First-principles data

Q: What does transition-state theory on rev-vdW-DF2//r2SCAN+rVV10 give for the reaction [C5H4N]* + MoO2Cl2 → Cl* + [C5H4N]MoO2Cl* at a full inhibitor layer of pyridine (bound by pyridine → C5H4N* + ½ H2; 4.7 per nm²), less one molecule per cell, on bare W(110) slab (1.48 nm² surface unit cell, gas-phase pressure of 10 Pa) (remark: not checked against measurements; from a constrained structure, not a true saddle; the product can fall back, so it assumes a further step that takes 1 s; with estimated vibrations)?
A: The log10 of the net turnover frequency in s⁻¹ at 250 °C, neglecting competing reactions is -0.4, the log10 of the net turnover frequency in s⁻¹ at 400 °C, neglecting competing reactions is -0.3 and the log10 of the net turnover frequency in s⁻¹ at 550 °C, neglecting competing reactions is -1.0.

Task: estimate the scalar-relativistic LDA result for a pair of neutral S and Br atoms in vacuum (lowest-lying state found, central collision (b = 0), energy in the centre-of-mass frame) (remark: not checked against measurements).
Answer: r_min(E = 1000 eV) 0.518 Å and r_min(E = 3000 eV) 0.3425 Å

Q: What does r2SCAN give for a hydroxyl's H at interstitial H (charge +1) in InGaZnO₄ in the amorphous state (remark: such values missed their lab check, which had only other elements; a learned potential made the glass; some sites aren't minima in HSE06; some sites include a lasting rearrangement of the glass)?
A: The absolute ²H quadrupole coupling constant C_Q, averaged over 61 sites is 0.239 MHz, the minimum magnitude of the ²H quadrupolar coupling constant C_Q over 61 sites is 0.117 MHz, the largest absolute ²H quadrupole coupling constant C_Q among 61 sites is 0.311 MHz, the 1σ dispersion in the magnitude of C_Q (e²qQ/h) for ²H over 61 sites is 0.040 MHz, the mean magnitude of the ²H quadrupolar coupling constant C_Q over the 4 sites whose O is bonded to 1 Ga and 1 Zn is 0.251 MHz and the mean magnitude of the ²H quadrupolar coupling constant C_Q over the 7 sites whose O is bonded to 1 Ga and 2 Zn is 0.242 MHz.

Task: estimate the LDA result for polar orthorhombic (Pca21) ZrO2 with Ga on 3.12% of the cation sites and Ta on 3.12% of the cation sites (stress-free, one quasi-random Zr30GaTaO64 cell, single domain, axis 1 the long one and 3 along the polarization as counted from fluorite) (remark: not checked against measurements).
Answer: stiffness tensor element c11 384 GPa, stiffness tensor element c22 385 GPa, stiffness tensor element c33 374 GPa, stiffness tensor element c23 130 GPa, stiffness tensor element c13 121 GPa and stiffness tensor element c12 155 GPa